Formula  System  Method  Remark  Result
Hf(MeCp)2Me(OMe) adsorbed on amorphous SiO2 with 4.1 Si-CH3 per nm²  undissociated, 0.69 molecules/nm²  r2SCAN+rVV10  one small patch, and a learned potential made the glass  total Bader charge summed over the adsorbate atoms, net of nuclear charge 0.01 e; shift in the local vacuum level above the surface upon adsorption 0.36 eV
B2(ads) on RhAl(110) with Al/Rh termination  -  rev-vdW-DF2  -  q_Bader(ads) -0.99 e; adsorption-induced work function change at a coverage of one adsorbate per 1.01 nm² 0.05 eV; highest harmonic wavenumber of the adsorbate 1020 1/cm
CHOH adsorbed on the Ru(0001) surface with 1.9 preadsorbed EtCp ligands per nm²  simulation cell of 1.59 nm² in the surface plane  rev-vdW-DF2  an adsorbed state may be short-lived  q_Bader(ads) -0.49 e; adsorption-induced work function change -0.10 eV; highest harmonic wavenumber of the adsorbate 3474 1/cm
cyclo[CCHCHCHCH] adsorbed on Si-terminated ZrSi2(021) (axes c < a < b)  -  rev-vdW-DF2  -  q_Bader(ads) -1.18 e; adsorption-induced work function change at a coverage of one adsorbate per 0.92 nm² -0.59 eV; highest harmonic wavenumber of the adsorbate 3142 1/cm
adsorbed cyclo-C(CH3)(O)CHCHCHCH on the (111) surface of platinum  -  rev-vdW-DF2  -  q_Bader(ads) -0.23 e; adsorption-induced work function change at a coverage of one adsorbate per 1.29 nm² -0.91 eV; highest harmonic wavenumber of the adsorbate 3075 1/cm
SiH2Br adsorbed on Mo(110)  -  rev-vdW-DF2  some starts fell apart, so it may be short-lived  q_Bader(ads) -0.56 e; adsorption-induced work function change at a coverage of one adsorbate per 1.12 nm² 0.20 eV; highest harmonic wavenumber of the adsorbate 1475 1/cm
EtCOOH adsorbed on Si(100)-(2×1), with one H on each dimer atom  coverage 0.85 per nm², intact  r2SCAN+rVV10  at best metastable, as a reacted form is lower in r2SCAN+rVV10  total Bader charge summed over the adsorbate atoms, net of nuclear charge -0.03 e; shift in the local vacuum level above the surface upon adsorption -0.40 eV
SiH4 on an initially clean (110) surface of InAs  undissociated, 0.64 molecules/nm²  r2SCAN+rVV10  -  total Bader charge summed over the adsorbate atoms, net of nuclear charge -0.01 e; shift in the local vacuum level above the surface upon adsorption -0.16 eV
CHCCH2O on the (0001) surface of cobalt  -  rev-vdW-DF2  -  q_Bader(ads) -1.23 e; adsorption-induced work function change at a coverage of one adsorbate per 0.85 nm² -0.71 eV; highest harmonic wavenumber of the adsorbate 2985 1/cm
atomic Cu adsorbed on Al-terminated θ-CuAl2(001) precovered with 10.9 Al per nm²  1.46 nm² cell  rev-vdW-DF2  -  q_Bader(ads) -1.47 e; adsorption-induced work function change -0.04 eV; highest harmonic wavenumber of the adsorbate 167 1/cm
B2H6 on pristine cubic (bixbyite) In2O3(111)  undissociated, 0.56 molecules/nm²  r2SCAN+rVV10  at best metastable, as a reacted form is lower in r2SCAN+rVV10  total Bader charge summed over the adsorbate atoms, net of nuclear charge 0.01 e; shift in the local vacuum level above the surface upon adsorption -0.19 eV
N2O/β-Si3N4(0001) adsorption system, bare surface  undissociated, 0.67 molecules/nm²  r2SCAN+rVV10  the surface is metastable, as it has a lower form  total Bader charge summed over the adsorbate atoms, net of nuclear charge -1.03 e; shift in the local vacuum level above the surface upon adsorption 0.09 eV
Ta(NMe2)5 adsorbed on fluorinated α-Al2O3(0001), with 15.3 bridging F per nm²  undissociated, 0.73 molecules/nm²  r2SCAN+rVV10  -  total Bader charge summed over the adsorbate atoms, net of nuclear charge 0.04 e; shift in the local vacuum level above the surface upon adsorption -0.15 eV
AlH(EtCp) adsorbed on Al/Ir-terminated IrAl(110)  -  rev-vdW-DF2  -  q_Bader(ads) 0.29 e; adsorption-induced work function change at a coverage of one adsorbate per 1.02 nm² -0.84 eV; highest harmonic wavenumber of the adsorbate 3059 1/cm
enol tautomer of acetylacetone on pristine In0.5Ga0.5As(110)  undissociated, 0.69 molecules/nm²  r2SCAN+rVV10  the alloy is an ordered stand-in  total Bader charge summed over the adsorbate atoms, net of nuclear charge -0.02 e; shift in the local vacuum level above the surface upon adsorption -1.04 eV
atomic H adsorbed on Ru/Si-terminated CsCl-type RuSi(110) precovered with 1.2 dmbd per nm²  1.7 nm² cell, dmbd: 2,3-dimethylbutadiene  rev-vdW-DF2  -  q_Bader(ads) -0.20 e; adsorption-induced work function change -0.01 eV; highest harmonic wavenumber of the adsorbate 1818 1/cm
SiPh(OMe)3 adsorbed on W(110), with half a layer of O in threefold hollows (2×1)  coverage 0.59 per nm², intact  r2SCAN+rVV10  -  total Bader charge summed over the adsorbate atoms, net of nuclear charge 0.07 e; work function change upon adsorption -0.93 eV
Cl* on O-precovered, Al/Ni-terminated NiAl(110) (10.7 O/nm²)  simulation cell of 0.94 nm² in the surface plane  rev-vdW-DF2  the surface itself rearranges  q_Bader(ads) -0.63 e; adsorption-induced work function change 0.06 eV; highest harmonic wavenumber of the adsorbate 210 1/cm
RhO(CH2CHCHCH2) adsorbed on Rh(111)  -  rev-vdW-DF2  -  q_Bader(ads) -0.59 e; adsorption-induced work function change at a coverage of one adsorbate per 1.01 nm² -0.87 eV; highest harmonic wavenumber of the adsorbate 3075 1/cm
CH3C(C)OH adsorbed on Ir(111)  -  rev-vdW-DF2  -  q_Bader(ads) -0.11 e; adsorption-induced work function change at a coverage of one adsorbate per 1.03 nm² -0.66 eV; highest harmonic wavenumber of the adsorbate 3292 1/cm
AlH3Cl on the (111) surface of copper  -  rev-vdW-DF2  some starts fell apart, so it may be short-lived  q_Bader(ads) -0.18 e; adsorption-induced work function change at a coverage of one adsorbate per 0.9 nm² 0.51 eV; highest harmonic wavenumber of the adsorbate 1427 1/cm
PH3 on an initially clean (10-10) surface of AlN  undissociated, 1.08 molecules/nm²  r2SCAN+rVV10  -  total Bader charge summed over the adsorbate atoms, net of nuclear charge -0.03 e; shift in the local vacuum level above the surface upon adsorption -0.72 eV
MeOH adsorbed on chlorinated monoclinic HfO2(-111), with 2.3 terminal Cl and 6.9 bridging Cl per nm²  undissociated, 0.76 molecules/nm²  r2SCAN+rVV10  -  total Bader charge summed over the adsorbate atoms, net of nuclear charge 0.03 e; shift in the local vacuum level above the surface upon adsorption -0.53 eV
CH3C(C)CH3 on Al-terminated gamma-TiAl(110)  -  rev-vdW-DF2  -  q_Bader(ads) -2.02 e; adsorption-induced work function change at a coverage of one adsorbate per 1.37 nm² -0.16 eV; highest harmonic wavenumber of the adsorbate 2988 1/cm
GaMe3 adsorbed on diamond(100)-(2×1), with one H on each dimer atom  undissociated, 0.99 molecules/nm²  r2SCAN+rVV10  -  total Bader charge summed over the adsorbate atoms, net of nuclear charge -0.01 e; shift in the local vacuum level above the surface upon adsorption 0.05 eV
cyclo[CCCHCHCH] ring adsorbed on Si-terminated PtSi(011) (b < a < c setting)  -  rev-vdW-DF2  -  q_Bader(ads) -1.56 e; adsorption-induced work function change at a coverage of one adsorbate per 1.58 nm² -0.09 eV; highest harmonic wavenumber of the adsorbate 3130 1/cm
CH3C(C)(CH2)NH2 on Mo/N-terminated β-Mo2N(001)  -  rev-vdW-DF2  -  q_Bader(ads) -1.18 e; adsorption-induced work function change at a coverage of one adsorbate per 1.08 nm² -0.55 eV; highest harmonic wavenumber of the adsorbate 3415 1/cm
AlH(CH3)2F adsorbed on Al-terminated RuAl(100)  -  rev-vdW-DF2  -  q_Bader(ads) -1.15 e; adsorption-induced work function change at a coverage of one adsorbate per 1.07 nm² 0.18 eV; highest harmonic wavenumber of the adsorbate 3024 1/cm
MoO2 on Si-terminated tetragonal MoSi2(112) with 16.9 preadsorbed Si atoms/nm²  simulation cell of 1.24 nm² in the surface plane  rev-vdW-DF2  the surface itself rearranges; the layer rearranges into a lower form than its reference; the layer has a lower arrangement that the search missed  q_Bader(ads) -2.32 e; adsorption-induced work function change 0.05 eV; highest harmonic wavenumber of the adsorbate 666 1/cm
CF3 adsorbed on bare TiN(100)  coverage 0.86 per nm², intact  r2SCAN+rVV10  -  total Bader charge summed over the adsorbate atoms, net of nuclear charge -0.75 e; work function change upon adsorption 0.85 eV; magnitude of the net Hirshfeld spin moment on the adsorbate 0.00 μ_B
atomic Si adsorbed on Ni-terminated δ-Ni2Si(100) (axes b < a < c)  -  rev-vdW-DF2  the surface itself rearranges  q_Bader(ads) 0.18 e; adsorption-induced work function change at a coverage of one adsorbate per 1.05 nm² 0.07 eV; highest harmonic wavenumber of the adsorbate 318 1/cm
CH2NH2 adsorbate on TaSi2(10-12), Si-terminated  -  rev-vdW-DF2  -  q_Bader(ads) -0.62 e; adsorption-induced work function change at a coverage of one adsorbate per 1.53 nm² -0.48 eV; highest harmonic wavenumber of the adsorbate 3358 1/cm